DFT results

lithium uranium oxide (Li$_{4}$UO$_{5}$) (I4/m, tetragonal), +2.25% biaxial strain in the (001) plane, other dimensions held
functional: MACE-MPA-0 (machine-learned potential)
energy relative to the unstrained cell: 5.188 meV/atom
mean in-plane stress, positive in tension: 3.277 GPa

Ti$_{2}$PdNi$_{3}$Al$_{2}$ intermetallic (P3m1, trigonal), +2% uniaxial strain along [1-100], other dimensions held
functional: EAM (force field)
energy relative to the unstrained cell: 1.976 meV/atom
uniaxial stress, positive in tension: 1.963 GPa

AlIn$_{3}$As$_{2}$Sb$_{2}$ (P-4m2, tetragonal), +3.6% uniaxial strain along [100]
functional: MACE-MPA-0+D3(BJ) (machine-learned potential)
energy relative to the unstrained cell: 6.372 meV/atom
uniaxial stress, positive in tension: 1.908 GPa

strontium platinum cobalt silicide (Sr$_{2}$PtCoSi$_{2}$) (P-4m2, tetragonal), +1.6% biaxial strain in the (001) plane
functional: DFT (LDA)
remark: doubtful
energy relative to the unstrained cell: 4.838 meV/atom

α-quartz GeO2 (P3121), +1.5% uniaxial strain along [1-100], other dimensions held
functional: PET-MAD-S 1.6 (machine-learned potential)
energy relative to the unstrained cell: 0.559 meV/atom
uniaxial stress, positive in tension: 0.864 GPa

MnS2 (P63mc), -3.6% biaxial strain in the (0001) plane
functional: r2SCAN+rVV10
remark: doubtful
energy relative to the unstrained cell: 25.32 meV/atom

diiron silicide (Fe$_{2}$Si) (P-3m1, trigonal), +0.5% biaxial strain in the (0001) plane
functional: DFT-PBEsol
energy relative to the unstrained cell: 0.822 meV/atom
mean in-plane stress, positive in tension: 2.710 GPa

La3AuN3 (P4/mmm), +0.75% uniaxial strain along [100]
functional: PET-OMAD-S (machine-learned potential)
energy relative to the unstrained cell: 0.378 meV/atom
uniaxial stress, positive in tension: 0.910 GPa

Hg$_{3}$Zn$_{4}$Se$_{3}$Te$_{4}$ (R3m, rhombohedral), +1% biaxial strain in the (0001) plane
functional: DFT-PBEsol
energy relative to the unstrained cell: 1.317 meV/atom
mean in-plane stress, positive in tension: 0.801 GPa

tin hafnium fluoride (Sn$_{2}$HfF$_{8}$) (C2/m, monoclinic), +1.5% biaxial strain in the (001) plane
functional: SCAN+rVV10
remark: doubtful: it relaxed to a cell whose proportions differ from the given one's by over 8%
energy relative to the unstrained cell: 0.958 meV/atom
mean in-plane stress, positive in tension: 0.809 GPa

CdZn4Se3Te2 (Cm), +1.6% biaxial strain in the (001) plane, other dimensions held
functional: DFT-PBEsol
energy relative to the unstrained cell: 4.887 meV/atom
mean in-plane stress, positive in tension: 1.853 GPa

InHgTeI (P3m1, trigonal), +0.8% biaxial strain in the (0001) plane
functional: optB88-vdW
energy relative to the unstrained cell: 0.624 meV/atom
mean in-plane stress, positive in tension: 0.346 GPa

anatase (titanium dioxide), -1% uniaxial strain along [100]
functional: GFN1-xTB (tight binding)
energy relative to the unstrained cell: 0.311 meV/atom
uniaxial stress, positive in tension: -0.901 GPa

barium bismuth aluminum oxide (BaBi$_{2}$Al$_{2}$O$_{7}$) (R32, rhombohedral), -3% uniaxial strain along [0001], other dimensions held
functional: SevenNet-0 (machine-learned potential)
energy relative to the unstrained cell: 4.013 meV/atom
uniaxial stress, positive in tension: -2.336 GPa

ZnHg$_{4}$SeTe$_{4}$ (R3m, rhombohedral), +0.5% uniaxial strain along [0001]
functional: Stillinger-Weber (force field)
energy relative to the unstrained cell: 0.123 meV/atom
uniaxial stress, positive in tension: 0.251 GPa

Mg$_{3}$Pd$_{4}$Ga$_{2}$ intermetallic (P-3m1, trigonal), +1.2% biaxial strain in the (0001) plane
functional: DFT-PBEsol
remark: doubtful
energy relative to the unstrained cell: 3.285 meV/atom

Ni2In3 (P-3m1), -1.2% uniaxial strain along [0001]
functional: SG4
remark: doubtful
energy relative to the unstrained cell: 1.650 meV/atom

Ca3Ga4Si2 (C2/m), -1% uniaxial strain along [100]
functional: PET-MAD-S 1.6 (machine-learned potential)
energy relative to the unstrained cell: 0.526 meV/atom
uniaxial stress, positive in tension: -0.783 GPa

MoWSSe$_{2}$Te (P3m1, trigonal), -2% biaxial strain in the (0001) plane
functional: BEEF-vdW
energy relative to the unstrained cell: 11.71 meV/atom
mean in-plane stress, positive in tension: -4.182 GPa

gamma-TaNO, +1.6% biaxial strain in the (100) plane, other dimensions held
functional: MACE-MPA-0 (machine-learned potential)
energy relative to the unstrained cell: 10.08 meV/atom
mean in-plane stress, positive in tension: 7.077 GPa

La$_{4}$Mg$_{4}$N$_{4}$SO$_{3}$ (Cm, monoclinic), +4.5% biaxial strain in the (001) plane
functional: DFT-r2SCAN
energy relative to the unstrained cell: 20.00 meV/atom
mean in-plane stress, positive in tension: 4.120 GPa

arsenopyrite-type iridium pernitride, -0.75% biaxial strain in the (100) plane
functional: DFT-HSE06
remark: doubtful: two programs disagree under PBEsol
energy relative to the unstrained cell: 3.408 meV/atom

lanthanum platinum indium silicide (La$_{2}$Pt$_{4}$InSi$_{3}$) (P-4m2, tetragonal), -1% biaxial strain in the (001) plane
functional: DFT-PBEsol
energy relative to the unstrained cell: 1.942 meV/atom
mean in-plane stress, positive in tension: -1.497 GPa

copper germanate (CuGeO$_{3}$) (P2$_{1}$/c, monoclinic), -1.5% biaxial strain in the (001) plane
functional: PET-OMAD-S (machine-learned potential)
energy relative to the unstrained cell: 3.326 meV/atom
mean in-plane stress, positive in tension: -3.531 GPa

Ba$_{6}$Se$_{4}$S (C2/m, monoclinic), +2% biaxial strain in the (100) plane, other dimensions held
functional: DFT-r2SCAN
energy relative to the unstrained cell: 6.500 meV/atom
mean in-plane stress, positive in tension: 1.380 GPa

UCo$_{2}$Ni$_{2}$Sn intermetallic (Imm2, orthorhombic), +2.4% biaxial strain in the (100) plane
functional: DFT-PBEsol
energy relative to the unstrained cell: 11.79 meV/atom
mean in-plane stress, positive in tension: 5.688 GPa

ruthenium tetroxide (RuO$_{4}$) (C2/c, monoclinic), +2% biaxial strain in the (001) plane
functional: rev-vdW-DF2
energy relative to the unstrained cell: 0.200 meV/atom
mean in-plane stress, positive in tension: 0.441 GPa

palladium nickel germanide (PdNiGe$_{2}$) (P2$_{1}$/m, monoclinic), -2.4% uniaxial strain along [001]
functional: PET-MAD-S 1.6 (machine-learned potential)
energy relative to the unstrained cell: 2.960 meV/atom
uniaxial stress, positive in tension: -2.580 GPa

B$_{4}$P$_{3}$As (P3m1, trigonal), +3.6% shear strain between [11-20] and [1-100]
functional: GFN1-xTB (tight binding)
energy relative to the unstrained cell: 7.043 meV/atom
shear stress: 5.114 GPa

WPd$_{8}$ intermetallic (I4/mmm, tetragonal), +3.6% shear strain between [100] and [001]
functional: MACE-MPA-0 (machine-learned potential)
energy relative to the unstrained cell: 5.882 meV/atom
shear stress: 3.407 GPa

C40 CrSi2 (P6222), -2% uniaxial strain along [11-20]
functional: DFT-r2SCAN
energy relative to the unstrained cell: 6.420 meV/atom
uniaxial stress, positive in tension: -9.041 GPa

Sn$_{4}$SeS$_{3}$ (Pm, monoclinic), -1.2% biaxial strain in the (010) plane
functional: DFT-PBEsol
energy relative to the unstrained cell: 1.571 meV/atom
mean in-plane stress, positive in tension: -0.857 GPa